Calculated properties

| Compound | Space group | Case | Method | Remark | Result |
|---|---|---|---|---|---|
| CdSb₂S₄ | C2/m | (102̄) surface plane | r2SCAN | - | E_surf 0.2 J/m^2 |
| Pt₅Sr | P6/mmm | (213̄1) surface plane | r2SCAN+rVV10 | - | vacuum work function 4.6 eV |
| VPrO₄ | I4₁/amd | - | r2SCAN+rVV10 | - | shear elastic modulus 39 GPa; E 108 GPa |
| PaLuO₄ | P4/mmm | - | TASK | - | calculated Eg^dir − Eg (TASK) 0.24 eV |
| Ga₂MgSiN₄ | I4̄2m | - | HSE06 | - | calculated smallest direct band-gap energy Eg,dir 4.41 eV |
| ZrSiO₄ | I4₁/amd | (310) surface plane | r2SCAN+rVV10 | - | E_surf 1.5 J/m^2 |
| AgMg2AlS4 | Pmn21 | - | HSE06+D3 | - | calculated smallest direct band-gap energy Eg,dir 4.05 eV; ρ 3.04 g/cm³; energy relative to competing phases 50 meV atom⁻¹ |
| TbCsTe₄ | P4/nbm | - | r2SCAN | - | bulk modulus B 29 GPa |
| In₄Hg₃S | R3̄m | - | r2SCAN+rVV10 | - | E_form -0.2 eV/atom |
| Al₂AsP | I4̄2d | - | r2SCAN+rVV10 | - | ρ 3.08 g/cm³; energy relative to competing phases 3 meV atom⁻¹; atomisation energy per atom 4.19 eV/atom |
| CsBiMnCl6 | P312 | (2-1-14) surface | r2SCAN+U+rVV10 | perhaps lowered by a distortion | E_surf 0.2 J/m^2 |
| W₂ZnCuO₈ | P1 | - | r2SCAN+U with independent particles and r2SCAN+U's gap, at long wavelengths | - | independent-particle birefringence Δn in the long-wavelength limit 0.262; static refractive index in the independent-particle approximation 2.44 |
| Zn₃MgO₄ | Pmn2₁ | - | r2SCAN+rVV10 | - | E_form -2.0 eV/atom |
| Sn₂Na₅ | R3̄m | - | rev-vdW-DF2 | - | cell volume per atom 27 Å^3/atom |
| Tb₃Sb₂Te | C2/c | - | r2SCAN+rVV10 | - | ρ 7.99 g/cm³; energy relative to competing phases -6 meV atom⁻¹; density of states at the Fermi level 0.30 per eV per atom |
| BaSiP₂ | C2/c | temperature: 600, bands: hse06, carriers: holes, doping: 19 | AMSET (r2SCAN's bands fitted to HSE06's, with spin-orbit coupling) | - | S (AMSET, p = 10¹⁹ cm⁻³, T = 600 K) 566 μV K⁻¹; maximum p-type power factor at 600 K from AMSET 38.4 μW/(cm K²); (S²σ)_max for hole doping along the highest-PF axis (AMSET, T = 600 K) 51.6 μW/(cm K²); ratio of the maximum p-type power factor along the best axis to the worst-axis power factor at the same carrier concentration (AMSET, 600 K) 3.5; p-type zT_max at 600 K for an assumed κ_lat 1.14 |